crystal; space group; system; method; remark; result
dried a-SiO₂ with strained, exposed Si sites and 1.4 free OH/nm²; -; reaction Si3H8 → SiH(SiH3)2* + H* (opening one of the surface's Si-O bonds), 1.45 nm² supercell; rev-vdW-DF2//r²SCAN+rVV10; "r2SCAN+rVV10 missed its lab check on barriers; one patch of a glass that a learned potential made; the slab has a lower form"; "Ea from the adsorbed state 0.46 eV; apparent barrier (transition state vs. separated reactants) -0.07 eV"
reaction Rh(cod)(Cp)* → Rh(cyclo[CH2CH2CHCHCH2CHCHCH])(Cp)* + H* on Rh(111) precovered with 5.7 NH per nm²; -; 1.57 nm² cell, cod: 1,5-cyclooctadiene; r²SCAN+rVV10//rev-vdW-DF2; "the same calculation in rev-vdW-DF2 missed its lab check on clean surfaces' barriers; the slab's lower magnetic state isn't used"; "ETS − EIS, with the adsorbed reactant as initial state 1.23 eV; transition-state energy referenced to the vapour-phase reactant -0.05 eV"
isolated neutral Co–Ba diatomic system; -; pair energy minus the sum of the isolated-atom energies, lowest state found; scalar-relativistic MP2; "not checked against measurements; less sure, as one determinant describes the pair poorly"; interaction energy at a separation of 2 Å 1.427 eV
isolated neutral Ar–Os diatomic system; -; pair energy minus the sum of the isolated-atom energies, lowest state found; scalar-relativistic r²SCAN; not checked against measurements; "interaction energy at a separation of 0.7 Å 605.4 eV; interaction energy at a separation of 0.8 Å 365.5 eV; interaction energy at a separation of 0.9 Å 224.1 eV"
(111) surface of silicon with every outermost atom terminated by a single hydrogen atom; -; "etch step (*Si)2Si(OH)2 + H2O(g) → (*Si)Si(OH)3 + *SiH (H2O breaking the Si-Si back bond; once the site has reacted with 1 H2O), 1.15 nm² surface cell"; transition-state theory on HSE06-D3(BJ)//r²SCAN+rVV10 with a CCSD(T) cluster correction; r2SCAN+rVV10 missed its lab check on barriers; "log10 of the reaction rate per free site in s⁻¹ from the gas phase at 1 Torr and 25 °C -16.5; log10 of the reaction rate per free site in s⁻¹ from the gas phase at 1 Torr and 250 °C -8.9; log10 of the reaction rate per free site in s⁻¹ from the gas phase at 1 Torr and 600 °C -4.7; log10 of the rate constant in s⁻¹ for reaction from the adsorbed state at 25 °C -12.3; log10 of the rate constant in s⁻¹ for reaction from the adsorbed state at 250 °C -2.2; log10 of the rate constant in s⁻¹ for reaction from the adsorbed state at 600 °C 3.1"
the reaction CHNH* → CNH* + H* on Ru(0001); -; -; r²SCAN+rVV10//rev-vdW-DF2; not checked against measurements; surface reaction energy ΔE, each adsorbate in its own cell -0.03 eV
Ir; Fm-3m; interstitial C at the intrinsic stacking fault on (111); PBEsol on r²SCAN geometries; not checked against measurements; "E_seg at the most favorable fault site, negative for attraction to the fault 0.158 eV; ΔE_seg (most favorable site near the fault, negative = segregation favored) 0.013 eV"
Si₀.₅Ge₀.₅(100)-(2×1), with one H on each dimer atom; -; etch step (*Ge)2(*GeH)SiF + HF(g) → (*Ge)2SiF2 + *GeH2 (HF breaking the Si-Ge dimer bond), initial bond lengths at one Si site: Si–F 1.61 Å, Si–Ge 2.38, 2.39, 2.45 Å, cell area 1.22 nm²; transition-state theory on HSE06-D3(BJ)//r²SCAN+rVV10; "r2SCAN+rVV10 missed its lab check on barriers; one random arrangement of the alloy"; "log10 of the reaction rate per free site (s⁻¹) from the gas at 1 Torr and 25 °C -15.9; log10 of the reaction rate per free site (s⁻¹) from the gas at 1 Torr and 250 °C -7.7; log10 of the reaction rate per free site (s⁻¹) from the gas at 1 Torr and 600 °C -3.2; log10 of the rate constant (s⁻¹) from the adsorbed state at 25 °C -10.4; log10 of the rate constant (s⁻¹) from the adsorbed state at 250 °C -0.7"
gas-phase reaction HfCpCl3 + cyclo[NHSiH2NHSiH2] → Hf(NHSiH2NHSiH2(cyclo[CHCHCHCHCH]))Cl3; -; "second reactant: a molecular model of a silazane ring of two Si; surface modeled: silicon nitride"; PBE0-D3(BJ)//ωB97X-D3(BJ); "not checked against measurements; the new group bends back onto the metal, which a surface may not allow; a structure keeps a stray imaginary mode"; enthalpy change from reactants to products at 298 K -26.7 kJ mol⁻¹
Au2 Ba1 Sn2; P4/nmm; relaxed using the r2SCAN functional; PBEsol; -; "ρλ along the a axis at constant λ 12.8 ×10⁻¹⁶ Ω m²; ρλ along the c axis at constant λ 31.5 ×10⁻¹⁶ Ω m²; resistivity scaling figure of merit ρλ (constant-λ approximation, from orientation-averaged σ) 15.9 ×10⁻¹⁶ Ω m²"
amorphous In-Zn oxide (In:Zn = 1:3); -; "Zn atom (bonded to 4 O; 3.58 Å from the defect) (the lower in shift of 2 such) at interstitial H (charge -1; as H on metal; nearest metals Zn at 1.7 Å, Zn at 1.7 Å, Zn at 2.6 Å, Zn at 2.6 Å and Zn at 2.7 Å)"; r2SCAN; "not checked against measurements; a learned potential made the glass; usually not the lowest form at this charge; without the cell's charged background, about 0.2 eV higher per unit of positive charge; with the core hole its sign may differ"; "initial-state ΔBE(Zn 1s) vs. the Zn mean in the defect-free film -0.33 eV; Zn 1s binding energy shift in the initial-state approximation, relative to the same atom without the defect -0.01 eV"
decomposition of surface-bound SiHF₃ to SiF₃* and H* on Ru/Si-terminated CsCl-type RuSi (110); -; -; harmonic transition-state theory on RPBE//rev-vdW-DF2; "a pose with a barely broken bond is lower; the path may rise further; it probably has a faster way to split; only an estimate, as no saddle converged; the reactant is unbound in this method, so this means little"; "log10(kf/s⁻¹) at 200 °C 12.6; log10(kf/s⁻¹) at 300 °C 12.5; log10(kf/s⁻¹) at 400 °C 12.4"
O vacancy near the SiO₂/4H-SiC interface on the polar basal-plane faces; -; in a-SiO₂ 2.6 Å from interface 1, the Si-face 4H-SiC(0001)/a-SiO₂ interface, site bound to 2 Si; TASK; "one site in one model; a metastable level in HSE06; the carrier is trapped on other atoms nearby; not converged with the cell's size; the same calculation in HSE06 missed its lab check"; +2/+1 CTL referenced to the 4H-SiC VBM 0.70 eV
bixbyite In2O3; Ia-3; Ru on In's site, charge +2, spin 3/2, on the In site with 6 O at a mean 2.18 Å, about S6 symmetry, nucleus: In with 6 O at 2.10 to 2.33 Å, 3.36 Å from the atom with the most spin, mean of 6 alike; PBEsol on HSE06 geometries; the sign means little, as η is near 1; e²Qq/h of ¹¹⁵In 165 MHz
HF + Al(OH)₂(SbH₂)(H₂O) → AlF(OH)₂(H₂O) + SbH₃ (in water); -; 1 M undissociated species in pure water, implicit solvent only; ωB97M-V/C-PCM//B3LYP-D4; checked against only a few measurements; free energy of reaction ΔGr (T = 25 °C) -139.2 kJ mol⁻¹
reaction Zn(N(CH3)2)(C2H5)* → Zn(N(CH3)2)* + C2H5* on W(110); -; -; optB88-vdW//rev-vdW-DF2; this method puts whole depositions too far uphill; surface reaction energy ΔE, each adsorbate in its own cell -0.57 eV
[Mn(C₃H₄N₂)(H₂O)₅]²⁺(aq); -; "octahedral, sextet, ligand bound by 1 ring N, protonated at ring N; ligand, in any protonation state: pyrazole"; ωB97M-V/SMD//B3LYP-D4 with no outer waters; -; "Mn charge in Knizia's intrinsic atomic orbital scheme 1.46 e; intrinsic atomic orbital charge on the pyrazole ligand 0.11 e; average intrinsic atomic orbital (IAO) charge per coordinated water molecule 0.09 e; IAO partial charge of the most positively charged hydrogen atom 0.435 e; spin population on Mn 4.80"
melt-quenched amorphous InGaZnO₄ (quench rate 270 K/ps); -; "Zn atom (bonded to 4 O; 3.12 Å from the defect) at an O vacancy holding two H (charge 0; as two H on metals; the missing O was bonded to 1 In, 1 Ga and 2 Zn; nearest metals Ga at 1.9 Å, Zn at 2.1 Å, Zn at 3.1 Å, In at 3.3 Å and In at 3.4 Å)"; HSE06 on r²SCAN geometries; "such values missed their lab check; a learned potential made the glass; includes a lasting rearrangement of the glass"; QCC C_Q for Zn-67 -28.2 MHz
2H-tungsten disulphide; P6₃/mmc; chromium-on-tungsten substitution; G0W0@r²SCAN + r²SCAN+rVV10 relaxation energies; "less sure for a partly filled d or f shell; not converged with the cell's size; not checked against measurements"; (0/-1) charge transition level above the VBM 1.28 eV
wurtzite AlN; P63mc; interstitial H next to interstitial H, charge -1, spin 1/2, about C3v symmetry, nucleus: Al with 4 N at 1.84 to 1.91 Å, 3.97 Å from the atom with the most spin, mean of 3 alike; DD-PBE0 on HSE06 geometries; this charge is never the stable one; "²⁷Al CQ 2.81 MHz; ∫(ρ↑ − ρ↓) dV over the atom's Voronoi cell 0.015 electrons"
B-Nb2O5; C2/c; Gd on Nb's site; HSE06; a charge may not be stable; photoluminescence linewidth at 300 K for recombination of a conduction-band electron with the defect in charge state -1 0.78 eV
an O vacancy holding one H in amorphous In-Ga-Zn oxide (In:Ga:Zn = 2:3:1); -; charge -1, with H bonded to Zn at 1.69 Å, In at 1.91 Å, and 2.51 Å from the nearest O; r2SCAN; "a learned potential made the glass; this method's wavenumbers just missed their lab check"; "largest harmonic wavenumber of the hydrogen vibrations 1450 cm-1; Bader net charge on hydrogen -0.43 e"
gas-phase dissociative electron attachment e⁻ + ZrF4(PMe3) → ZrF3(PMe3)⁻ + F; -; -; PBE0-D3(BJ)//ωB97X-D3(BJ); "not checked against measurements; a ground state's spin is unsure"; minimum energy thermochemically required for the reaction at 0 K 6.32 eV
FSG dielectric (SiOF) with [F] = 7 at.% (Si₃₆F₈O₆₈); -; one triplet O2 molecule, most stable location in one simulation box, center-to-nearest-atom distance in undisturbed glass: 3.02 Å, shortest contact: O···F 2.91 Å; rev-vdW-DF2 on r²SCAN+rVV10 geometries; "not checked against measurements; the glass is a bond-switching model; the search can miss sites where the gas takes an electron or reacts"; E(host + dissolved gas) − E(host) − E(free gas) -0.27 eV
TaSi₂ (tantalum disilicide); P6₂22; solute Mo atoms, chemical potentials bounded by the elemental phases or spontaneous vacancy formation, competing compounds not considered; PBEsol on r²SCAN geometries; "the same calculation in r2SCAN missed its lab check; this route is in doubt"; "equilibrium activation energy for diffusion by the Ta vacancy mechanism, relative to its most stable site (Ta-rich limit) 8.86 eV; Si-rich equilibrium activation enthalpy of diffusion via V_Ta, with its most stable site as the zero of energy 7.11 eV"
NiAl (nickel monoaluminide); Pm3̄m; manganese diffusion via vacancies, substituting for Ni, as a complex with a vacant Ni site; RPBE on r²SCAN geometries; "the same calculation in r2SCAN missed its lab check; an upper bound"; activation energy of diffusion at a fixed vacancy concentration 2.39 eV
unmodified Cu₂O (111) surface; -; ordered monolayer of the thiol C8H18S (R-SH → RS* + H*, R = octyl, H* on a surface anion), 3.23 molecules/nm², 1 per cell; rev-vdW-DF2; "not checked against measurements; a non-stoichiometric surface may be more stable; includes a rearrangement of the surface"; "per-molecule reaction energy ΔEr (from the uncoated surface and gaseous reactant, ΔEr < 0 favorable) -2.28 eV; areal reaction energy ΔE/A (uncoated surface and gas as reference, ΔE < 0 favorable) -7.4 eV/nm²"
H_i in a-In-Ga-Zn-O (In:Ga:Zn = 4:1:1); -; averaged over sites; DD-PBE0; "a learned potential made the glass; not checked against measurements"; charge transition level ε(+1/-1) below the CBM with the -1 state restricted to the hydride -0.79 eV
surface reaction SiI₃OC(CH₃)(CHC(CH₃)(O))(ads) → acac(ads) + SiI₃(ads) on CoSi₂(111) with Si termination; -; acac: acetylacetonate; optB88-vdW//rev-vdW-DF2; "the same calculation in rev-vdW-DF2 missed its lab check; only an estimate, as no saddle converged"; transition-state energy referenced to the vapour-phase reactant -0.78 eV
polar Pca2₁ phase of HfO₂ with 6.25 cat.% Cr and compensating vacancies on 1.56% of O sites; -; relaxed lattice parameters and positions (zero stress), one Hf₃₀Cr₂O₆₃ SQS, no configurational averaging; r2SCAN; not checked against measurements; "lattice parameter a 5.240 Å; cell parameter b 5.023 Å; lattice constant c 5.044 Å"
shorted FeCAP made of (001)-oriented Pca21 Hf₀.₅Zr₀.₅O₂ and Mo(110) electrodes; -; 8 cation planes thick, ordered alloy, bcc Mo strained to fit the film, abrupt single-domain model, polarization counted from cubic fluorite, with 1/2 O removed and 1/2 N added for each outermost cation at its top interface, polarized away from the top interface; PBEsol with a finer k-mesh on r²SCAN+rVV10 geometries; the same calculation in HSE06 missed its lab check; "n-type Schottky barrier with polarisation pointing away from the interface 1.26 eV; electron Schottky barrier height with polarization pointing toward the interface 1.21 eV; EF − EV at the interface that the polarisation points away from 2.78 eV; EF − EV at the interface that the polarisation points towards 2.83 eV"
the second intermediate in the aqueous cleavage of the Ge-O bond of Ge(OH)3-OGe(OH)3 (a cluster model of GeO2) by HBr; -; "3 further explicit waters, etchant at 1 mol/L, its parts already together, associative path; at this point: adduct"; B3LYP-D4/C-PCM; -; "length of the Ge–O bond to the leaving group 1.961 Å; internuclear separation R(Ge–Br) of the new bond 2.521 Å; angle θ between the newly formed bond and the bond to the leaving group (LG) 178 °"